Simulation summary

[DFT (r2SCAN)] (111) cubic dititanium carbide surface: work function Φ = 4.6 eV